r2SCAN meta-GGA run on TaMg2Li3O6 (space group C2/c), treated as non-magnetic finished: calculated smallest valence-to-conduction band separation at the same k-point = 4.70 eV
PBEsol, for the best-conducting or the mean polarisation run on Cu2Ca3NaO6 (space group Cm), wavelength: 800, thickness: 10 finished: ħω_p of the lowest plasmon (most conductive polarisation or polarisation average) = 2.70 eV
an optimally tuned hybrid (PBE-based, with a spin-orbit correction) run on Sn2OF2 (space group C2/m) finished: calculated direct–fundamental bandgap difference (optimally tuned hybrid functional) = 0.15 eV
DFT (PBEsol) run on SnCuIrRh (space group F-43m) finished: ρ_calc = 13.63 g/cc, total DOS at the Fermi energy = 0.37 per eV per atom
DFT (PBEsol) run on LiAuSb (space group F-43m) finished: calculated energy gap = 0.00 eV
r2SCAN+rVV10 run on rock salt RbH (space group Fm-3m) finished: magnetic moment = 0.00 μB/atom
r2SCAN meta-GGA run on ScPO4 (space group Cmcm) finished: ε_∞ = 3.22, frequency of the lowest-lying optic mode at the zone centre = 143 cm⁻¹, wavenumber of the highest vibrational mode at the Brillouin zone center with TO–LO splitting = 1188 cm⁻¹
r2SCAN meta-GGA run on AuPtBa2 (space group Amm2) finished: calculated energy gap = 0.00 eV
r2SCAN meta-GGA run on LuPd2Au (space group I-4m2) finished: phonon-limited resistivity at 300 K along the most conductive direction (r2SCAN) = 6.23 μΩ cm, resistivity anisotropy ρ_max/ρ_min (r2SCAN) = 1.23, phonon-limited resistivity at 77 K from the Ziman formula (r2SCAN) = 1.36 μΩ cm, r2SCAN phonon-limited TCR at 300 K = 0.349 % per K, Drude transport lifetime τ_tr at T = 300 K = 28.7 fs, r2SCAN plasma frequency = 4.89 eV
rev-vdW-DF2 run on TcHf3Cl2 (space group P4mm) finished: cell volume per atom = 19.9 Å³ per atom
DFT (PBEsol) run on ThBiTe (space group P4/nmm) finished: electrical resistivity of a square nanowire 8 nm wide at 300 K = 30.0 μΩ cm
PBEsol, quasi-harmonic to first order run on TcScB2 (space group Pnma) finished: PBEsol Grüneisen parameter γ at 300 K = 1.37, (∂P/∂T)_V at 300 K from PBEsol = 3.72 MPa/K, coefficient of linear thermal expansion parallel to the a axis at 300 K calculated with PBEsol = 6.1 ×10⁻⁶ K⁻¹, α_b (300 K, PBEsol) = 6.3 ×10⁻⁶ K⁻¹, PBEsol linear thermal expansion coefficient along the c axis at 300 K = 5.0 ×10⁻⁶ K⁻¹
r2SCAN+rVV10 run on Cd7Te6Br2 (space group P-4m2) finished: magnetic moment = 0.00 μB/atom
r2SCAN+rVV10 with independent particles and HSE06's gap, where absorption reaches 1 per μm run on PdSBrCl (space group P-1) (remark: by direct transitions alone, 0.16 eV above the indirect gap) finished: photon energy at which the absorption coefficient reaches 1 μm⁻¹ = 2.49 eV
r2SCAN, of the electrons alone, at long wavelengths run on natisite-type TiNa2GeO5 finished: refractive index = 1.777, birefringence = 0.155
linear response in r2SCAN run on AgPdH (space group R3m) finished: λ_ep = 0.36